{"compound": "Pt2B", "system": "(010) slab, t ≈ 8 Å, outermost Pt atoms replaced with Ni", "method": "LDA", "density of states within about 0.2 eV of the Fermi energy [states/eV per atom]": 0.505}
{"compound": "Al10Mn3", "space_group": "P63/mmc", "system": "point defect Ga_Al (13-fold site), on 1 of 20 sublattice sites", "method": "LDA", "remark": "doubtful: it includes the strain energy of another functional's geometry", "substitutional energy [eV]": 0.26}
{"compound": "Cr2NiS4", "space_group": "C2/m", "method": "GGA-PBEsol", "magnetic moment per atom [μB/atom]": 0.61}
{"compound": "LaGeI", "space_group": "P-3m1", "method": "HSEsol+SOC", "calculated energy gap [eV]": 0.00}
{"compound": "InBa3Se4Cl", "space_group": "I4/mcm", "system": "neutral point defect Vac_In, 36-atom cell, μ_i = μ_i(pure element)", "method": "HSE", "remark": "doubtful: it includes the strain energy of another functional's geometry", "defect formation energy [eV]": 3.81}
{"compound": "AuNaC2", "space_group": "P-6m2", "method": "GGA-PBEsol", "compression modulus [GPa]": 41}
{"compound": "CoFe3Ta2", "system": "(10-10) slab, thickness t ≈ 12 Å (ordered-cell indices)", "method": "vdW-DF2", "work function [eV]": 4.59}
{"compound": "Au3In2Sb", "space_group": "Cmcm", "system": "(010) surface, 11.1 Å film", "method": "HSE", "remark": "doubtful: it includes the strain energy of another functional's geometry", "surface energy γ [J/m^2]": 0.64}
{"compound": "La6MoO12", "space_group": "R-3", "system": "P substituting for O (next to 4 La), 1 in 24", "method": "HSE", "calculated widest DOS gap near the Fermi level E_F [eV]": 1.661, "calculated energy gap between occupied and unoccupied states [eV]": 1.661, "M_tot per cell [Bohr magnetons]": 1}
{"compound": "Ge4C(11-20) surface", "space_group": "R-3m", "system": "film thickness 5.6 Å", "method": "vdW-DF2", "remark": "doubtful: it includes the strain energy of another functional's geometry", "surface energy γ [J/m^2]": 0.27}
{"compound": "InHf6Sb", "space_group": "Pm-3", "system": "point defect Sn_Sb, on 1 of 4 sublattice sites", "method": "vdW-DF2", "density of states within about 0.4 eV of the Fermi energy [states/eV per atom]": 1.170}
{"compound": "Pd2Co(100) surface", "space_group": "C2/m", "system": "film thickness 4.8 Å", "method": "HSE", "density of states within about 0.2 eV of the Fermi energy [states/eV per atom]": 0.365, "spin polarisation near the Fermi level [%]": -28.11, "max. atomic spin moment m_s [Bohr magnetons]": 2.488}